Simulation summary

According to r2SCAN meta-GGA, AgBa3Sr (Cm) has a saturation magnetization of 0.014 T and a spin polarization ratio at the Fermi level of -1 %. At the r2SCAN meta-GGA level, Ag2MgInS4 (I-4) shows a mean atomic volume of 23.7 Å3/atom.